crystal	space group	case	functional	remark	result
Pd4BiAs3	Imm2	(010) surface, 18.0 Å film	PBEsol	-	D(E) averaged from about 0.2 eV below to about 0.2 eV above EF 0.493 states/eV per atom
MgAu3Zn4	C2/m	(010) surface, 9.1 Å film	r2SCAN	-	D(E) averaged from about 0.2 eV below to about 0.2 eV above EF 0.268 states/eV per atom
OZr₂	P4₂/mnm	(001) surface plane, 6.5 Å film	r2SCAN+D3(BJ)-ATM	-	D(E) averaged from about 0.2 eV below to about 0.2 eV above EF 0.672 states/eV per atom
Pt2NiAl4	R-3m	(10-10) surface, 3.6 Å film	r2SCAN+rVV10	-	D(E) averaged from about 0.2 eV below to about 0.2 eV above EF 0.540 states/eV per atom
AgAuBaMg₂	I4mm	(100) surface plane, 4.5 Å film	LDA	doubtful	D(E) averaged from about 0.2 eV below to about 0.2 eV above EF 0.463 states/eV per atom
BaIn	Cmcm	(001) surface plane, 11.0 Å film	mTASK	-	D(E) averaged from about 0.2 eV below to about 0.2 eV above EF 0.779 states/eV per atom
CuMn₄Ti₅	P4/mmm	(110) surface plane, 6.3 Å film	PBEsol	doubtful	D(E) averaged from about 0.2 eV below to about 0.2 eV above EF 1.161 states/eV per atom; near-EF spin polarization -33.38 %; largest local spin magnetic moment μ_spin 2.194 μB
Ni₃W	I4/mmm	(100) surface plane, 3.5 Å film	HSE06	-	D(E) averaged from about 0.2 eV below to about 0.2 eV above EF 0.509 states/eV per atom
O₆Sr₃Ti₂	I4/mmm	(101) surface plane, 11.5 Å film	r2SCAN	-	D(E) averaged from about 0.2 eV below to about 0.2 eV above EF 0.394 states/eV per atom
CNb₂Si	P6₃/mmc	(112̄0) surface plane, 4.8 Å film	r2SCAN	-	D(E) averaged from about 0.2 eV below to about 0.2 eV above EF 0.354 states/eV per atom
Ti2VC	P63/mmc	(11-20) surface, 7.3 Å film	r2SCAN	-	D(E) averaged from about 0.2 eV below to about 0.2 eV above EF 0.665 states/eV per atom
DyIn₂Ni	Cmcm	-	LDA (VWN)	-	D(E) averaged from about 0.2 eV below to about 0.2 eV above EF 4.691 states/eV per atom; near-EF spin polarization -89.05 %; largest local spin magnetic moment μ_spin 4.678 μB
VMoRu	P4/nmm	(101) surface, 11.5 Å film	rev-vdW-DF2	-	D(E) averaged from about 0.2 eV below to about 0.2 eV above EF 0.872 states/eV per atom
Ga₅Hf₂	P4/mbm	(100) surface plane, 4.7 Å film	r2SCAN	-	D(E) averaged from about 0.2 eV below to about 0.2 eV above EF 0.903 states/eV per atom
MoO₅V	Cm	(010) surface plane, 5.6 Å film	HSE06	-	D(E) averaged from about 0.2 eV below to about 0.2 eV above EF 0.170 states/eV per atom
NiAs-type SeTi	-	(112̄0) surface plane, 6.7 Å film	WC	-	D(E) averaged from about 0.2 eV below to about 0.2 eV above EF 0.752 states/eV per atom
Al₅Fe₄Ir	-	(110) surface slab, about 8 Å thick	HSE06	-	D(E) averaged from about 0.2 eV below to about 0.2 eV above EF 0.166 states/eV per atom; near-EF spin polarization 22.56 %; largest local spin magnetic moment μ_spin 3.012 μB
Ta3Mo	P4/nmm	(101) surface, 9.4 Å film	LDA	-	D(E) averaged from about 0.2 eV below to about 0.2 eV above EF 0.950 states/eV per atom
hexagonal N₃W₂	-	2D sheet, 2 layers	optB88-vdW	-	D(E) averaged from about 0.2 eV below to about 0.2 eV above EF 0.399 states/eV per atom
Pd8GaGe2	Immm	(001) surface, 5.8 Å film	HSE06	-	D(E) averaged from about 0.2 eV below to about 0.2 eV above EF 0.325 states/eV per atom
AuCuRhZn	F4̄3m	-	r2SCAN+D3(BJ)+SOC	-	D(E) averaged from about 0.2 eV below to about 0.2 eV above EF 0.200 states/eV per atom; average vF 8.391 10⁵ m/s
Ag₅AuZn₆	C2/m	(100) surface plane, 13.5 Å film	r2SCAN	-	D(E) averaged from about 0.2 eV below to about 0.2 eV above EF 0.286 states/eV per atom
beta-CNb₂	-	(112̄0) surface plane, 10.8 Å film	r2SCAN	-	D(E) averaged from about 0.2 eV below to about 0.2 eV above EF 0.601 states/eV per atom
BiNi	Cmcm	(100) surface plane, 9.2 Å film	PBEsol	doubtful	D(E) averaged from about 0.2 eV below to about 0.2 eV above EF 0.630 states/eV per atom
ScVB4	P6/mmm	(11-20) surface, 6.0 Å film	PBEsol	-	D(E) averaged from about 0.2 eV below to about 0.2 eV above EF 0.454 states/eV per atom
CuMg₄Rh₃	I4/mmm	(100) surface plane, 8.7 Å film	r2SCAN	-	D(E) averaged from about 0.2 eV below to about 0.2 eV above EF 0.376 states/eV per atom
Ag₅Cu₄	P31m	(101̄0) surface plane, 8.3 Å film	PBEsol	doubtful	D(E) averaged from about 0.2 eV below to about 0.2 eV above EF 0.285 states/eV per atom
AgMnSe₂	P3̄m1	-	r2SCAN	-	D(E) averaged from about 0.2 eV below to about 0.2 eV above EF 0.358 states/eV per atom; average vF 3.980 10⁵ m/s; near-EF spin polarization 99.31 %; largest local spin magnetic moment μ_spin 4.167 μB
Ga₂Mg₆N	Fm3̄m	-	HSE06	-	D(E) averaged from about 0.2 eV below to about 0.2 eV above EF 0.379 states/eV per atom
PtAu	P4/nmm	(001) surface, 8.1 Å film	WC	-	D(E) averaged from about 0.2 eV below to about 0.2 eV above EF 1.112 states/eV per atom
Mg₃Sc₃Y	P6₃/m	(0001) surface plane, 7.8 Å film	LDA	-	D(E) averaged from about 0.2 eV below to about 0.2 eV above EF 1.904 states/eV per atom
Cu5Al	-	(10-10) film, about 8 Å thick ({11-20} on the underlying hexagonal axes), with Co for the outermost Cu	HSE06	-	D(E) averaged from about 0.2 eV below to about 0.2 eV above EF 0.256 states/eV per atom; near-EF spin polarization 5.64 %; largest local spin magnetic moment μ_spin 1.974 μB